DFT results

Formula & Space group & Functional & Energy of formation [eV per atom] \\
\hline
TiFeSi & Pnma & GGA-PBEsol & -0.8 \\